First-principles data

Crystal; Case; Method; Remark; 0 K thermochemical threshold energy [eV]
the gas-phase dissociative ionization e⁻ + Hf(MeCp)(NMe2) → Hf(NMe2) + MeCp⁺ + 2 e⁻; -; B2GP-PLYP-D3(BJ)//ωB97X-D3(BJ); "not checked against measurements; a ground state's spin is unsure"; 12.09
the gas-phase ion-pair formation e⁻ + ZnCl(NH2) → Zn(NH2)⁺ + Cl⁻ + e⁻; -; ωB97M-V//ωB97X-D3(BJ); not checked against measurements; 9.00
gas-phase ion-pair formation e⁻ + CF3CF=CHF → CF3CFCH⁺ (rearranged) + F⁻ + e⁻; parent molecule: (Z)-1,2,3,3,3-pentafluoropropene; ωB97M-V//ωB97X-D3(BJ); not checked against measurements; 9.65
gas-phase ion-pair formation e⁻ + RuEt(CO) → Ru(CO)⁻ + C2H5⁺ + e⁻; -; ωB97M-V//ωB97X-D3(BJ); not checked against measurements; 9.49
gas-phase electron-impact dissociative ionization e + FeOF → FeF⁺ + O + 2e; -; PBE0-D3(BJ)//ωB97X-D3(BJ); "not checked against measurements; a ground state's spin is unsure"; 12.53
gas-phase electron-impact dissociative ionization e + SbS₂ → SbS⁺ + S + 2e; -; B2GP-PLYP-D3(BJ)//ωB97X-D3(BJ); not checked against measurements; 10.03
gas-phase electron-impact dissociative ionization e + GeH₂FCl → GeHFCl⁺ + H + 2e; -; ωB97M-V//ωB97X-D3(BJ); not checked against measurements; 11.93
the gas-phase dissociative ionization e⁻ + SeHPh → SePh⁺ + H + 2 e⁻; -; ωB97M-V//ωB97X-D3(BJ); not checked against measurements; 11.25
gas-phase dissociative ionization e⁻ + SnMe2(NMe2) → SnMe2 + NMe2⁺ + 2 e⁻; -; B2GP-PLYP-D3(BJ)//ωB97X-D3(BJ); "not checked against measurements; a ground state's spin is unsure; the ion is taken intact, though it has a lower isomer"; 10.39
gas-phase dissociative ionization e⁻ + BCl3(PMe3) → BCl2(PMe3) + Cl⁺ + 2 e⁻; -; PBE0-D3(BJ)//ωB97X-D3(BJ); not checked against measurements; 17.54
electron-induced heterolytic cleavage ZrOI → ZrO⁺ + I⁻ in the gas phase; -; B2GP-PLYP-D3(BJ)//ωB97X-D3(BJ); not checked against measurements; 7.36
gas-phase dissociative ionization e⁻ + AsH(NMe2) → As(NMe2) + H⁺ + 2 e⁻; -; ωB97M-V//ωB97X-D3(BJ); "not checked against measurements; a ground state's spin is unsure"; 16.38
the gas-phase dissociative ionization e⁻ + SiCl2(C2H4) → SiCl(C2H4)⁺ (rearranged) + Cl + 2 e⁻; -; B2GP-PLYP-D3(BJ)//ωB97X-D3(BJ); not checked against measurements; 11.64
RhF₃ + F⁺ + 2e⁻ channel in the electron ionization of gas-phase RhF₄; -; PBE0-D3(BJ)//ωB97X-D3(BJ); not checked against measurements; 20.16
gas-phase dissociative electron attachment e⁻ + ZnMe(OCH2CF3) → Zn(OCH2CF3) + CH3⁻; -; B2GP-PLYP-D3(BJ)//ωB97X-D3(BJ); not checked against measurements; 3.21
dissociative electron attachment to gas-phase Pd(O₂CH)₂ forming O₂CH⁻ and Pd(O₂CH); -; ωB97M-V//ωB97X-D3(BJ); not checked against measurements; -0.23